DFT results

compound  theory  average electron effective mass [mₑ]
cubic lead zirconium oxide  r2SCAN  0.29